Within r2SCAN, Al4FeTb in Pmma, orthorhombic is found to have a formation energy of -0.40 eV per atom. Cd3CsLiS4 in Cm, monoclinic (spin-unpolarized) was studied in r2SCANh, where its formation energy equals -1.07 eV per atom. Within r2SCANh, Mo3NZn2 in P4132, cubic is found to have a formation energy of -0.18 eV per atom. BiGeTe3 in P-31m, trigonal was studied in r2SCAN+D4, where its formation energy equals -0.19 eV per atom. Ni4Pt5 in C2/m, monoclinic was studied in r2SCAN, where its formation energy equals -0.09 eV per atom. As2In2Te5 in P-3m1, trigonal was studied in vdW-DF-cx, where its formation energy equals -0.10 eV per atom. CoO2 in I4/m, tetragonal was studied in r2SCAN, where its formation energy equals -1.09 eV per atom. Hf3O8Sn in P2, monoclinic was studied in r2SCAN, where its formation energy equals -3.29 eV per atom.